At the GGA-PBEsol level, neutral Cu at an interstitial site (Cuᵢ) in CsKZn₂As₂ (#164) (24-atom supercell, referenced to the pure elements) (remark: doubtful) shows a defect formation energy of 1.7 eV.
According to HSE, the (001) facet of La₂NiS (#63) (6.2 Å thick film) has an E_vac − EF of 2.8 eV.
At the LDA level, a neutral As antisite on the Ga site (As_Ga) (site 3 of 4) in Ga₈P₇As (#146) (32-atom supercell, referenced to the pure elements) (remark: doubtful: it includes the strain energy of another functional's geometry) shows a defect formation energy of 1.3 eV.
According to r²SCAN, the (101̄1) facet of D019 Ti₃Al (13.5 Å thick film) has a specific surface energy of 2.3 J m-2.
At the GGA-PBEsol level, a neutral I-on-Bi antisite in LaBi2O4I (P4/mmm) (32-atom cell, from the pure elements) shows a defect formation energy of 2.7 eV.
At the SevenNet-l3i5 (machine-learned potential) level, an O-for-S substitution (O_S) (site 2 of 3) in La₃CuSiS₇ (#173) (1 in every 14 substituted) shows a substitution energy of -0.9 eV.
At the HISS level, the (001) surface of FeCo2 (C2/m) (15.8 Å film) shows a total magnetic moment per atom of 2.3 Bohr magnetons per atom.
At the r²SCAN level, a neutral Cu-on-Mo antisite (next to 12 Al) in Mo2CuAl9 (P312) (36-atom cell, from the pure elements) shows a defect formation energy of 1.6 eV.
According to vdW-DF2, the (311) surface of Cu2O (Pn-3m) (3.8 Å film) has a VBM depth below vacuum of 5.4 eV. As measured, Cu2O (Pn-3m) has an ionisation energy of 5.15 eV (photoemission threshold).
According to r²SCAN, the (010) surface of Mg2LaPt (Cmcm) (5.2 Å film) has an E_vac − EF of 2.7 eV.
According to HSE, the (110) facet of TiMnIrGe (#216) (10.5 Å thick film) has a total magnetic moment per atom of 0.4 Bohr magnetons per atom.
According to MS0, Se substituting for S in a sheet of ZrS2 (2.08% Se) has an electron affinity (EA) of 5.1 eV.
According to r²SCAN, La₆Ga₂NO (#139) has a D(E) averaged from about 0.4 eV below to about 0.4 eV above EF of 0.512 states/eV per atom.
At the LDA level, a neutral Ag vacancy (site 1 of 3) in RbAg3Br6 (P1) (30-atom cell, from the pure elements) (remark: doubtful: it includes the strain energy of another functional's geometry) shows a defect formation energy of 1.2 eV.
At the HSE level, L21 Co₂MnGa shows a D(E) averaged from about 0.4 eV below to about 0.4 eV above EF of 0.329 states/eV per atom, a spin polarisation in the vicinity of the Fermi level of -24.16 % and a highest spin moment of any atom of 3.998 μB. Experiment gives Co2MnGa (Fm-3m) an ordered moment of 3 μB (L21, for Mn).
At the PET-OMat-S (machine-learned potential) level, Sc₄SbTeS₃ (#8) shows an average volume per atom of 23 Å^3/atom.
According to r²SCAN, NaSr₂Ta₃O₉ (#164) has a D(E) averaged from about 0.4 eV below to about 0.4 eV above EF of 0.192 states/eV per atom.
According to PBEsol+DMFT, V substituting for Mn in TiMnO4 (I-4m2) (1 in 5) has a largest persistent d-electron local moment in the paramagnet of 2.964 μB and an instantaneous d-shell moment (maximum over sites) of 3.160 μB.
According to EAM (force field), Co₂PtPd (#129) has a lowest optical phonon frequency at Γ (imaginary shown as negative) of 53.48 1/cm.
According to HSE, the (100) facet of RhNiP (#129) (5.2 Å thick film) (remark: doubtful: it includes the strain energy of another functional's geometry) has a specific surface energy of 2.0 J m-2.
At the N12 level, LaAuInGa₂ (#44) shows a heat of formation of -0.6 eV/atom.
At the mBEEF level, Au₄AgCu₂Sn₅ (#156) shows a D(E) averaged from about 0.4 eV below to about 0.4 eV above EF of 0.369 states/eV per atom.
According to r²SCAN, RbTl₂F₇ (#65) has a calculated Eg (direct) of 2.662 eV.
At the GGA-PBEsol level, the (100) facet of MgGa₂GeO₆ (#15) (8.3 Å thick film) shows an electron affinity (EA) of 4.9 eV.
At the r²SCAN level, an As-for-Ge substitution (As_Ge) (next to 2 Ge, 3 Mo, 3 Si and 2 W) in WMoSiGe₃ (#38) (1 in every 18 substituted) shows an a-axis lattice constant of 4.657 Å, a b-axis lattice constant of 4.662 Å, a length of lattice vector c of 8.105 Å, an average nearest-neighbor distance at the 10-coordinate dopant site of 2.710 Å and a ΔV_atom/V_atom of 0.223 %.
At the r²SCAN level, Y substituting for La in La3Cu3Sb4 (I-43d) (1 in 12) shows a calculated widest DOS gap near the Fermi level EF of 0.383 eV and a calculated energy separation between the highest filled and lowest empty states of 0.383 eV.
According to r²SCAN, a S-for-C substitution (S_C) (site 2 of 2) in TiMoC (#160) (1 in every 8 substituted) has a substitution energy of 0.6 eV.
According to HSE, the (001) facet of Ti₂Ru (#63) (11.0 Å thick film) has a calculated Eg of 0.0 eV.
At the BLYP level, the (112̄0) facet of Ba₂Ga₃Si (#187) (4.3 Å thick film) shows a calculated Eg of 0.0 eV.
At the MACE-MPA-0 (machine-learned potential) level, the (100) surface of Y4Ga2O (I4/mmm) (9.0 Å film) (remark: doubtful: the cells may differ in a second way, such as a distortion that only some of them made, so their differences needn't come from the stated change) shows a specific surface energy of 0.9 J m-2.
At the r2SCAN+rVV10 level, RhNi3Se8 (P-3m1) shows a D(E) averaged from about 0.4 eV below to about 0.4 eV above EF of 0.369 states/eV per atom, a polycrystalline shear modulus in the Voigt-Reuss-Hill approximation of 27.60 GPa, an isotropic Young's modulus in the Voigt–Reuss–Hill (VRH) scheme of 71.65 GPa, a c11 of 168.0 GPa, a c12 of 61.25 GPa and a c13 of 28.31 GPa.
At the GGA-PBEsol level, a Bi-for-Ca substitution (Bi_Ca) (site 1 of 3) in SrCa₅O₆ (#12) (1 in every 15 substituted) shows a net spin magnetic moment per cell of 1 μB and a highest spin moment of any atom of 0.172 μB.